DFT results

compound & space group & theory & result \\
\hline
K2BaOsO4 & I-4m2 & r2SCAN & electron mass m* in the basal (ab) plane 1.1 mₑ; m$_{e}$* along c 2.1 mₑ \\
Cu$_{2}$CeCs$_{2}$Se$_{4}$ & C2/m & r2SCAN+rVV10 & electron effective mass along the b axis 7.3 mₑ \\
C$_{2}$H$_{6}$Cl$_{3}$O$_{2}$Ta & P$\bar{1}$ & r2SCAN+rVV10 & effective mass of electrons at an angle of 6° to [110] 19 mₑ; [1$\bar{1}$0]-direction electron mass 24 mₑ \\
ULi$_{2}$Cl$_{6}$ & P$\bar{3}$1m & r2SCAN+U & electron mass m* in the basal (ab) plane 15 mₑ; m$_{e}$* along c 12 mₑ \\
La3SbSe6 & Cmc21 & r2SCAN+rVV10 & electron effective mass along the b axis 0.88 mₑ; electron mass parallel to the a-axis 1.1 mₑ; m$_{e}$* along c 1.3 mₑ \\
magnesium indium telluride (MgIn$_{2}$Te$_{4}$) & I$\bar{4}$2m & r2SCAN+rVV10 & electron mass m* in the basal (ab) plane 0.14 mₑ; m$_{e}$* along c 0.21 mₑ \\
WNBr$_{3}$ & P$\bar{1}$ & r2SCAN+rVV10 & effective mass of electrons at an angle of 12° to [011] 2.5 mₑ; electron mass in a direction 14° away from the perpendicular to the b–c plane 3.9 mₑ; effective mass of electrons at an angle of 7° to [01$\bar{1}$] 6.1 mₑ \\
gadolinite (FeBe$_{2}$Y$_{2}$Si$_{2}$O$_{10}$) & - & r2SCAN+U & effective electron mass at 19° to the c direction 13 mₑ; electron mass in a direction 19° away from the perpendicular to the b–c plane 24 mₑ; electron effective mass along the b axis 35 mₑ \\
GaMgBr$_{3}$ & Pnma & r2SCAN+rVV10 & electron effective mass along the b axis 0.57 mₑ; electron mass parallel to the a-axis 0.59 mₑ; m$_{e}$* along c 16 mₑ \\
Mg$_{5}$SrP$_{4}$ & P$\bar{3}$m1 & r2SCAN & electron mass m* in the basal (ab) plane 0.33 mₑ; m$_{e}$* along c 4.6 mₑ \\
SrB$_{2}$S$_{4}$ & Cc & r2SCAN & effective mass of electrons at an angle of 9° to [10$\bar{1}$] 0.70 mₑ; effective mass of electrons at an angle of 14° to [101] 1.4 mₑ; electron effective mass along the b axis 3.1 mₑ \\
PrLa$_{2}$Na$_{3}$Te$_{6}$ & C2/m & r2SCAN+rVV10 & conduction-band effective mass at 4° from the normal to the (001) plane 0.54 mₑ; conduction-band effective mass normal to that direction 0.47 mₑ \\
CaNiSe$_{2}$O$_{8}$ & R$\bar{3}$ & r2SCAN+U & electron mass m* in the basal (ab) plane 0.47 mₑ; m$_{e}$* along c 0.59 mₑ \\
Al$_{7}$ScN$_{8}$ & Cm & r2SCAN & electron effective mass along the b axis 0.32 mₑ; electron effective mass perpendicular to the ab plane 0.32 mₑ; electron mass parallel to the a-axis 0.33 mₑ \\
AgCeBaSeS$_{2}$ & Cmcm & r2SCAN+rVV10 & electron mass parallel to the a-axis 0.85 mₑ; electron effective mass along the b axis 1.6 mₑ; m$_{e}$* along c 1.7 mₑ \\
CsH$_{3}$ & Cmcm & r2SCAN & m$_{e}$* along c 0.58 mₑ; electron effective mass along the b axis 0.74 mₑ; electron mass parallel to the a-axis 0.96 mₑ \\